Computed values

- amorphous SiO2 with 4.1 OH/nm², reaction [C2H3O2]* + Mo(CO)6 → [C2H3O2]Mo(CO)5* + CO at a full inhibitor layer of acetic acid (bound by AcOH + OH* → C2H3O2* + H2O; 3.4 per nm²), surface cell area 1.45 nm², p = 10 Pa: transition-state theory on ωB97M-V//r2SCAN+rVV10 (remark: not checked against measurements; from a constrained structure, not a true saddle; one patch of a glass that a learned potential made; the slab has a lower form; with estimated vibrations) log10(net TOF / s⁻¹) at 150 °C, without competing reactions -9.0, log10(net TOF / s⁻¹) at 250 °C, without competing reactions -7.3, log10(net TOF / s⁻¹) at 350 °C, without competing reactions -6.1
- amorphous HfO2 with 6.7 OH per nm², reaction HfCp(NMe2)3 → Hf(C5H5)(NMe2)2* + NMe2* (HfCp(NMe2)3 = (cyclopentadienyl)tris(dimethylamido)hafnium), 1.19 nm² cell, gas at 10 Pa: transition-state theory on rev-vdW-DF2//r2SCAN+rVV10 (remark: this method missed its lab check on sticking probabilities; a higher saddle may lie on the way; includes a rearrangement of the surface; no saddle was found; one patch of a glass that a learned potential made; the path is probably at a poor site; the product can fall back, so it assumes a further step that takes 1 s; with estimated vibrations) log10(net TOF / s⁻¹) at 150 °C, without competing reactions -8.5, log10(net TOF / s⁻¹) at 250 °C, without competing reactions -10.8, log10(net TOF / s⁻¹) at 350 °C, without competing reactions -12.3, log10(net TOF / s⁻¹) at 450 °C, without competing reactions -13.4
- clean ruthenium (0001) surface, reaction Ru(PhEt)(Et-chd) → Ru(PhEt)* + Et-chd* (Ru(PhEt)(Et-chd) = (1-ethyl-1,4-cyclohexadiene)(ethylbenzene)ruthenium) at a full inhibitor layer of bis(dimethylamino)dimethylsilane (bound by SiMe2(NMe2)2 → SiC6H17N2* + ½ H2; 1.9 per nm²), surface cell area 1.57 nm², p = 10 Pa: transition-state theory on r2SCAN+rVV10 (remark: not checked against measurements; a by-product's leaving isn't counted; a higher saddle may lie on the way; a spectator ligand has slipped on or left its metal; from a constrained structure, not a true saddle; the inhibitors move aside, over an unknown barrier; with estimated vibrations) log10(net TOF / s⁻¹) at 150 °C, without competing reactions -31.5, log10(net TOF / s⁻¹) at 250 °C, without competing reactions -25.6, log10(net TOF / s⁻¹) at 350 °C, without competing reactions -21.5
- amorphous Si3N4 film surface with NH2 and NH site densities of 4.3 and 4.3 nm⁻², respectively, reaction Ru(tmm)(CO)3 → Ru(tmm)(CO)2* + CO (Ru(tmm)(CO)3 = tricarbonyl(trimethylenemethane)ruthenium), surface cell area 1.16 nm², p = 10 Pa: transition-state theory on ωB97M-V//r2SCAN+rVV10 (remark: r2SCAN+rVV10 missed its lab check on sticking probabilities; its edge-sharing tetrahedra may be unusually reactive; one patch of a glass that a learned potential made; the slab has a lower form) log10(net TOF / s⁻¹) at 150 °C, without competing reactions -11.0, log10(net TOF / s⁻¹) at 250 °C, without competing reactions -9.0, log10(net TOF / s⁻¹) at 350 °C, without competing reactions -7.6, log10(net TOF / s⁻¹) at 450 °C, without competing reactions -6.5
- amorphous Al2O3 with 7.2 OH per nm², reaction O-[C3H9Si]* + Hf(NMe2)4 → O-Hf(NMe2)3* + [C3H9Si]NMe2 (Hf(NMe2)4 = tetrakis(dimethylamido)hafnium) at a full inhibitor layer of (dimethylamino)trimethylsilane (bound by SiMe3(NMe2) + H* → SiC3H9* + C2H7N; 2.7 per nm²), 1.11 nm² cell, gas at 10 Pa: transition-state theory on rev-vdW-DF2//r2SCAN+rVV10 (remark: not checked against measurements; from a constrained structure, not a true saddle; one patch of a glass that a learned potential made; the slab has a lower form; the true top may be higher; with estimated vibrations) log10(net TOF / s⁻¹) at 150 °C, without competing reactions -26.3, log10(net TOF / s⁻¹) at 250 °C, without competing reactions -22.3, log10(net TOF / s⁻¹) at 350 °C, without competing reactions -19.6
- clean TiN(100) surface, reaction [C2F3O2]* + Ru(EtCp)2 → EtCp* + [C2F3O2]Ru(EtCp)* (Ru(EtCp)2 = bis(ethylcyclopentadienyl)ruthenium) at a full inhibitor layer of CF3COOH (bound by CF3COOH → C2O2F3* + ½ H2; 5.6 per nm²), surface cell area 1.78 nm², p = 10 Pa: transition-state theory on rev-vdW-DF2//r2SCAN+rVV10 (remark: not checked against measurements; from a constrained structure, not a true saddle; the final products' energy is unknown; with estimated vibrations) log10(net TOF / s⁻¹) at 150 °C, without competing reactions -89.7, log10(net TOF / s⁻¹) at 250 °C, without competing reactions -72.8, log10(net TOF / s⁻¹) at 350 °C, without competing reactions -61.2
- bare W(110), reaction MoOF4 → MoF4* + O* at a full inhibitor layer of acetic acid (bound by AcOH → C2H3O2* + ½ H2; 7.4 per nm²), 1.48 nm² cell, gas at 10 Pa: transition-state theory on rev-vdW-DF2//r2SCAN+rVV10 (remark: not checked against measurements; each molecule is taken to wait as the bound ion; from a constrained structure, not a true saddle; the adsorbed precursor is ionized, so this holds only at about one per cell; the inhibitors move aside, over an unknown barrier; the product can fall back, so it assumes a further step that takes 1 s; with estimated vibrations) log10(net TOF / s⁻¹) at 250 °C, without competing reactions -17.8, log10(net TOF / s⁻¹) at 400 °C, without competing reactions -14.2, log10(net TOF / s⁻¹) at 550 °C, without competing reactions -11.9